Computed values

With PBEsol, we obtain for Mn2Fe2Pd5PtNi6 (space group Fmmm) a formation energy from the elements of -0.1 eV/atom.
With r²SCAN, we obtain for Al$_5$Ni$_4$Co$_3$Ti$_2$ (space group P4mm) a formation energy from the elements of -0.5 eV/atom.
With MS0, we obtain for ZnAgCr$_4$Te$_4$Se$_4$ (space group Imm2) (remark: doubtful: it includes the strain energy of another functional's geometry) a formation energy from the elements of -0.5 eV/atom.
With rev-vdW-DF2, we obtain for a two-dimensional crystal of TiGeTe$_6$ (space group C2/m) (1L nanosheet) (remark: doubtful: it includes the strain energy of another functional's geometry) a formation energy from the elements of -0.2 eV/atom.
With PBEsol, we obtain for MgCa$_3$O$_8$ (space group R$\bar{3}$) a formation energy from the elements of -2.0 eV/atom.
With r²SCAN, we obtain for Sn$_2$KSe$_4$ (space group Cm) a formation energy from the elements of -0.7 eV/atom.
Calculations on Nb5W4Al (space group P4/mmm) with PET-MAD-S 1.6 (machine-learned potential) yield a formation energy from the elements of -0.1 eV/atom.
Calculations on K$_2$Rb$_4$AsP (space group C2/m) with SG4 yield a formation energy from the elements of -0.2 eV/atom.